First-principles data

tetragonal SrMg2InSn in No. 107 by DFT (r2SCAN) -> ρλ product along the least favorable axis 55.8 ×10⁻¹⁶ Ω m²
tetragonal VPt6Ag in No. 123 by DFT (r2SCAN) -> ρλ product along the least favorable axis 14.7 ×10⁻¹⁶ Ω m²
hexagonal Mg6PdCd2 in No. 189 by DFT (r2SCAN) -> ρλ product along the least favorable axis 14.9 ×10⁻¹⁶ Ω m²
Yb7Ni4Sn13 in P4/m by DFT (r2SCAN) -> ρλ product along the least favorable axis 42.5 ×10⁻¹⁶ Ω m²